crystal  case  method  remark  result
amorphous HfO2 surface with an OH density of 6.7 nm⁻²  reaction [C6H5N]H* + Hf(NEtMe)4 → [C6H5N]Hf(NEtMe)3* + HNEtMe (Hf(NEtMe)4 = tetrakis(ethylmethylamido)hafnium) at a full inhibitor layer of aniline (bound by aniline + OH* → C6H6N* + H2O; 4.2 per nm²), 1.19 nm² cell, gas at 10 Pa  transition-state theory on rev-vdW-DF2//r²SCAN+rVV10  not checked against measurements; a higher saddle may lie on the way; an unconfirmed saddle; crowded by its periodic images; one patch of a glass that a learned potential made; with estimated vibrations  log10 of the first-order rate constant for reaction of the adsorbed species, in s⁻¹, at 250 °C -13.5
pristine Ru(0001)  reaction Hf(NMe2)4 → Hf(NMe2)3* + NMe2* (Hf(NMe2)4 = tetrakis(dimethylamido)hafnium) at a full inhibitor layer of acetylacetone (enol) (bound by Hacac → C5H7O2* + ½ H2; 2.5 per nm²), less one molecule per cell,, 1.57 nm² cell, gas at 10 Pa  transition-state theory on rev-vdW-DF2//r²SCAN+rVV10  not checked against measurements; from a constrained structure, not a true saddle; the inhibitors move aside, over an unknown barrier; with estimated vibrations  log10 of the first-order rate constant for reaction of the adsorbed species, in s⁻¹, at 250 °C -6.8
dehydrated surface of amorphous SiO2 bearing strained, exposed Si centers and 1.4 free OH groups per square nanometer  reaction Ru(tmm)(CO)3 → Ru(tmm)(CO)2* + CO (Ru(tmm)(CO)3 = tricarbonyl(trimethylenemethane)ruthenium) at a full inhibitor layer of aniline (bound by aniline → C6H6N* + H*; 1.4 per nm²), less one molecule per cell,, 1.45 nm² cell, gas at 10 Pa  transition-state theory on ωB97M-V//r²SCAN+rVV10  not checked against measurements; an unconfirmed saddle; one patch of a glass that a learned potential made; the slab has a lower form; with estimated vibrations  log10 of the first-order rate constant for reaction of the adsorbed species, in s⁻¹, at 250 °C -4.2
amorphous Al2O3 with 7.2 OH per nm²  reaction MoCl5 → MoCl4* + Cl* at a full inhibitor layer of 1-octanethiol (bound by OctSH + OH* → C8H17S* + H2O; 4.5 per nm²), less one molecule per cell,, 1.11 nm² cell, gas at 10 Pa  transition-state theory on HSE06-D3(BJ)//r²SCAN+rVV10  not checked against measurements; from a constrained structure, not a true saddle; one patch of a glass that a learned potential made; the slab has a lower form; with estimated vibrations  log10 of the first-order rate constant for reaction of the adsorbed species, in s⁻¹, at 400 °C 2.7
a-Si3N4 surface bearing 4.3 NH2 groups and 4.3 NH groups per nm²  reaction [C11H19O2]* + HfCl4 → Cl* + [C11H19O2]HfCl3 at a full inhibitor layer of 2,2,6,6-tetramethyl-3,5-heptanedione (enol) (bound by Hthd + NH2* → C11H19O2* + NH3; 1.7 per nm²), 1.16 nm² cell, gas at 10 Pa  transition-state theory on rev-vdW-DF2//r²SCAN+rVV10  not checked against measurements; from a constrained structure, not a true saddle; its edge-sharing tetrahedra may be unusually reactive; one patch of a glass that a learned potential made; the slab has a lower form; with estimated vibrations  log10 of the first-order rate constant for reaction of the adsorbed species, in s⁻¹, at 250 °C -19.6
clean TiN(100) surface  reaction [C5H9O2]* + Ru(EtCp)2 → EtCp* + [C5H9O2]Ru(EtCp)* (Ru(EtCp)2 = bis(ethylcyclopentadienyl)ruthenium) at a full inhibitor layer of pivalic acid (bound by tBuCOOH → C5H9O2* + ½ H2; 3.9 per nm²), 1.78 nm² cell, gas at 10 Pa  transition-state theory on rev-vdW-DF2//r²SCAN+rVV10  not checked against measurements; from a constrained structure, not a true saddle; its electronic state is in doubt; the reference layer relaxed to a lower form; with estimated vibrations  log10 of the first-order rate constant for reaction of the adsorbed species, in s⁻¹, at 250 °C -86.3
pristine Cu(111)  reaction Ta(NMe2)5 → Ta(NMe2)4* + NMe2* (Ta(NMe2)5 = pentakis(dimethylamido)tantalum), 0.88 nm² cell, gas at 10 Pa  transition-state theory on optB88-vdW//r²SCAN+rVV10  r2SCAN+rVV10 missed its lab check on sticking probabilities; crowded by its periodic images; with estimated vibrations  log10 of the first-order rate constant for reaction of the adsorbed species, in s⁻¹, at 250 °C -0.6
amorphous WO3 with 4.1 OH/nm² (model of the native oxide on W)  reaction O-[C3H9Si]* + HfCl4 → O-HfCl3* + [C3H9Si]Cl at a full inhibitor layer of (dimethylamino)trimethylsilane (bound by SiMe3(NMe2) + H* → SiC3H9* + C2H7N; 2.7 per nm²), less one molecule per cell,, 1.46 nm² cell, gas at 10 Pa  transition-state theory on ωB97M-V//r²SCAN+rVV10  not checked against measurements; one patch of a glass that a learned potential made; with estimated vibrations  log10 of the first-order rate constant for reaction of the adsorbed species, in s⁻¹, at 250 °C -7.7
hydroxylated m-ZrO2(-111), bridging OH coverage 4.5 nm⁻²  reaction Hf(NMe2)4 → Hf(NMe2)3* + NMe2* (Hf(NMe2)4 = tetrakis(dimethylamido)hafnium), 1.33 nm² cell, gas at 10 Pa  transition-state theory on HSE06-D3(BJ)//r²SCAN+rVV10  r2SCAN+rVV10 missed its lab check on sticking probabilities; includes a rearrangement of the surface; with estimated vibrations  log10 of the first-order rate constant for reaction of the adsorbed species, in s⁻¹, at 250 °C 0.7
bare Mo(110)  reaction GaCl3 → GaCl2* + Cl* at a full inhibitor layer of aniline (bound by aniline → C6H6N* + ½ H2; 2.6 per nm²), less one molecule per cell,, 1.54 nm² cell, gas at 10 Pa  transition-state theory on rev-vdW-DF2//r²SCAN+rVV10  not checked against measurements; from a constrained structure, not a true saddle; the top may be a constrained point on the way into the layer; with estimated vibrations  log10 of the first-order rate constant for reaction of the adsorbed species, in s⁻¹, at 250 °C 1.5
pristine W(110)  reaction AlMe3 → AlMe2* + Me* (AlMe3 = trimethylaluminium) at a full inhibitor layer of (dimethylamino)trimethylsilane (bound by SiMe3(NMe2) → SiC5H14N* + ½ H2; 2.0 per nm²), less one molecule per cell,, 1.48 nm² cell, gas at 10 Pa  transition-state theory on rev-vdW-DF2//r²SCAN+rVV10  not checked against measurements; with estimated vibrations  log10 of the first-order rate constant for reaction of the adsorbed species, in s⁻¹, at 250 °C 11.9
amorphous TiO2 surface with an OH density of 4.1 nm⁻²  reaction [C6H6N]* + TiCl4 → Cl* + [C6H6N]TiCl3 at a full inhibitor layer of aniline (bound by aniline + OH* → C6H6N* + H2O; 2.7 per nm²), 1.46 nm² cell, gas at 10 Pa  transition-state theory on rev-vdW-DF2//r²SCAN+rVV10  not checked against measurements; a lower path may exist; from a constrained structure, not a true saddle; one patch of a glass that a learned potential made; the products lie above the transition state; the top may be a constrained point on the way into the layer; with estimated vibrations  log10 of the first-order rate constant for reaction of the adsorbed species, in s⁻¹, at 250 °C 0.8
Cu2O(100) with 5.6 bridging OH per nm² (a model of copper's native oxide)  reaction AlMe3 → AlMe2* + Me* (AlMe3 = trimethylaluminium), 1.43 nm² cell, gas at 10 Pa  transition-state theory on HSE06-D3(BJ)//r²SCAN+rVV10  r2SCAN+rVV10 missed its lab check on sticking probabilities; the saddle covers only part of the step; with estimated vibrations  log10 of the first-order rate constant for reaction of the adsorbed species, in s⁻¹, at 250 °C -1.1